Computed values

amorphous Zn2SiO4, reaction Zn-O + H2 → Zn-H + H-O of one molecule with one Zn-O bond, at one 2.07 Å bond picked as typical, with the attacked Zn bonded to 5 O, and the leaving O to 1 Si and 3 Zn at angles of 96°, 117° and 121° to the bond, before the molecule comes | r2SCAN+rVV10 (remark: a learned potential made the glass) | net Bader charge of the zinc atom under attack: 1.36 e | Bader charge on the leaving O atom: -1.48 e